Simulation summary

- Ta-Rh-Al compound TaRh2Al (P4/mmm): DFT (PBEsol) bulk modulus B0 237 GPa
- Cs2TeCl4I2 (I4/mmm): DFT (PBEsol) bulk modulus B0 11 GPa
- Ca-Mg-In compound CaMgIn2 (Fm-3m): optPBE-vdW bulk modulus B0 36 GPa
- AlIn2GaTe2SeS (Cm): PET-OMat-S+D3(BJ) (machine-learned potential) bulk modulus B0 25 GPa
- CaSc2ZrO6 (calcium scandium zirconium oxide) (R-3): MACE-MPA-0 (machine-learned potential) bulk modulus B0 126 GPa
- CaGeSeO6 (P312): DFT-LDA bulk modulus B0 130 GPa
- BeInAlSeS3 (P1): DFT (PBEsol) bulk modulus B0 50 GPa
- ordered MoSi0.5Ge0.5 (P2/m): DFT (PBEsol) bulk modulus B0 197 GPa
- LaInGa (P3m1): HSE06 hybrid DFT bulk modulus B0 60 GPa
- In4PTe3 (Pm-3m): DFT (PBEsol) bulk modulus B0 55 GPa
- Ba2ZrGeO6 (Fm-3m): DFT (PBEsol) bulk modulus B0 172 GPa
- Sc2ZnGeN4 (I-4): DFT (PBEsol) bulk modulus B0 159 GPa